Computed values

When Ag2 In2 S5 Zn1 (space group Cm) is calculated with r²SCAN+rVV10, the formation enthalpy is -0.6 eV per atom.
We ran r²SCAN on C4 Hf4 N4 Zr3 (space group C2/m) (ISPIN = 1) and found that its formation enthalpy is -1.2 eV per atom.
We ran r²SCAN+U on Ge3 Mn2 O8 (space group P4332) and found that its formation enthalpy is -2.0 eV per atom.
We ran r²SCAN+rVV10, against HSE06's band edges on N_O in As2 Ba5 O2 (space group Ima2) and found that its ionisation energy of the defect's deepest level with respect to the closer band edge is 0.56 eV, its acceptor energy level EA measured from the top of the valence band is 0.56 eV and its peak position of the acceptor luminescence band is 0.73 eV.
When N2 Sc1 Ti2 (space group P-3m1) is calculated with r²SCAN+rVV10, the crystallographic density Dx is 4.67 g/cm3, the energy above the convex hull of competing phases is 115 meV/atom, the E_coh is 6.42 eV per atom and the DOS at the Fermi level is 0.53 per eV per atom.
We ran r²SCAN on Sb_i in Ni1 Ti1 Y1 (space group P4/nmm) (remark: with one Ni atom pushed out of its site) and found that its volume change on inserting one Sb atom is 30.9 Å3.
When Ca3 Ni1 O32 V12 (space group C2/m) is calculated with r²SCAN+U, the volume is 13 Å3/atom.
We ran r²SCAN on La2Ni15In11 (space group Cm) (remark: the magnetic order is undecided) and found that its total magnetic moment per atom is 0.0 μB per atom.
When As2 Br1 Cl3 Cs10 S8 (space group Cm) is calculated with HSEsol, the volume is 39 Å3/atom.
When the (100) surface of Rh1 Ta1 (space group P4/mmm) is calculated with r²SCAN, the workfunction is 4.1 eV.
We ran r²SCAN on Co1 Rh1 Ti2 (space group P4/mmm) and found that its volume is 14 Å3/atom.
We ran r²SCAN+rVV10 on orthorhombic perovskite NdScO3 and found that its crystallographic density Dx is 6.12 g/cm3 and its energy above the convex hull of competing phases is -63 meV/atom. In the lab, it shows a density of 6.122 g/cm³ (perovskite, from unit-cell volume).
When Hf1 Mo1 O4 (space group Cmmm) is calculated with r²SCAN, the formation enthalpy is -2.8 eV per atom.
We ran r²SCAN on the (110) surface of Li1 Ni2 O4 (space group Imma) and found that its surface energy γ is 1.1 J/m^2.
We ran r²SCAN on Ag3 In8 Sr3 (space group Immm) and found that its crystallographic density Dx is 6.91 g/cm3, its energy above the convex hull of competing phases is 12 meV/atom, its E_coh is 2.79 eV per atom and its DOS at the Fermi level is 0.28 per eV per atom.
We ran r²SCAN on CuBe2InS4 (space group I-42m) and found that its volume is 18 Å3/atom.